* titanium molybdenum boride TiMo$_2$B$_2$ [P4/mbm, No. 127], (100) surface, sites: 2: RPA, on RPBE's structures CO adsorption energy E$_{ads}$ calculated within the random-phase approximation (RPA) -2.21 eV
* hafnium titanium nitride HfTi$_2$N$_2$ [Immm, No. 71], (011) surface: r2SCAN+rVV10 E$_{vac}$ − E$_F$ 3.8 eV
* C$_2$SO$_4$F$_4$ [P2$_1$/c, No. 14]: r2SCAN+rVV10 enthalpy of formation -1.4 eV atom⁻¹
* Mg$_3$SeS$_2$ [P-3m1, No. 164], start: r²SCAN, carriers: holes: G₀W₀@r2SCAN (remark: or more) G0W0 hole effective mass along the heaviest direction 50 m₀
* cadmium beryllium selenide Cd$_3$BeSe$_4$ [P-43m, No. 215], tin substituting for selenium: r2SCAN+rVV10, against HSE06's band edges donor CTL below the CB minimum 1.17 eV, acceptor level position above E$_v$ 1.76 eV, depth of the deepest CTL from the closest band edge 0.96 eV
* cesium copper selenide CsCu$_4$Se$_3$ [P4/mmm, No. 123]: r2SCAN meta-GGA enthalpy of formation -0.5 eV atom⁻¹
* barium oxide Ba$_4$O$_3$ [Pm-3m, No. 221], (100) surface: r2SCAN meta-GGA (remark: on the BaO side of (100), N next to Ba, H to Ba and O) r2SCAN activation energy for dissociation of adsorbed NH$_3$ 0.21 eV, NH$_3$ dissociation TS energy (r2SCAN) -0.31 eV
* ordered ZnSe$_{0.875}$S$_{0.125}$ [F-43m, No. 216], copper substituting for zinc: r2SCAN, against HSE06's band edges acceptor level position above E$_v$ 1.12 eV, depth of the deepest CTL from the closest band edge 1.12 eV
* Sb2TeSe5 [Cmcm]: r2SCAN+rVV10 enthalpy of formation -0.1 eV atom⁻¹
* LiPr$_2$(CN$_2$)$_2$F$_3$ [C2/c, No. 15]: r2SCAN meta-GGA (remark: 4f levels left out) calculated band gap 4.1 eV
* LaNi$_4$(AsO$_3$)(AsO$_5$)(AsO$_4$) [P1, No. 1]: r2SCAN+U+rVV10 largest atomic magnetic moment 1.66 Bohr magnetons, magnetization 0.00 T, min(E$_{non}$-FM) − E$_{FM}$ -22 meV per magnetic atom
* magnesium copper arsenide MgCuAs [Pnma, No. 62]: HSE06 hybrid DFT calculated minimum direct energy gap 0.57 eV, calculated band gap with SOC 0.42 eV
* Sm2(CN2)3 [C2/m]: HSE06 hybrid DFT (remark: 4f levels left out) calculated minimum direct energy gap 3.73 eV
* K2Ba2Te2O9 [P63/mmc]: r2SCAN meta-GGA net magnetic moment μ 0.0 Bohr magnetons per atom
* olivine-type Mg$_2$SnSe$_4$: derived from HSE06, and from the study of doping limits (r2SCAN+rVV10, against HSE06's band edges) energy difference between the n-type and p-type doping limits 1.45 eV
* potassium gallium telluride KGaTe$_2$ [I-42d, No. 122]: r2SCAN+rVV10 volumetric mass density 4.29 g/cm^3, signed distance to the hull of all other phases (positive above) 51 meV atom⁻¹, atomisation energy per atom 3.01 eV atom⁻¹
* Zr$_4$BN$_2$ [C2/m, No. 12]: r2SCAN+rVV10 net magnetic moment μ 0.0 Bohr magnetons per atom
* intermetallic MgTi$_{16}$Fe$_{15}$ [Fm-3m, No. 225]: r2SCAN meta-GGA B$_0$ 194 GPa
* intermetallic Sr$_3$Pt$_2$Ga [Cmcm, No. 63]: r2SCAN meta-GGA calculated band gap 0.0 eV
* cadmium beryllium telluride CdBe$_4$Te$_5$ [I-4m2, No. 119]: HSE06+D3 enthalpy of formation -0.4 eV atom⁻¹
* lanthanum molybdenum oxide LaMoO$_3$ [Pnma, No. 62]: r2SCAN meta-GGA volumetric mass density 7.11 g/cm^3, signed distance to the hull of all other phases (positive above) 77 meV atom⁻¹, atomisation energy per atom 6.43 eV atom⁻¹
* strontium bismuth vanadium oxide SrBi$_6$V$_4$O$_{20}$ [P-1, No. 2], element: O, face: (-2 1 1): r2SCAN+U surface oxygen vacancy formation energy 3.27 eV
* barium tungsten oxide Ba$_3$WO$_6$ [Fm-3m, No. 225]: r2SCAN+rVV10 net magnetic moment μ 0.0 Bohr magnetons per atom
* τ-Nb$_2$Ni$_{21}$B$_6$, (111) surface, no spin: r2SCAN meta-GGA E$_{vac}$ − E$_F$ 5.0 eV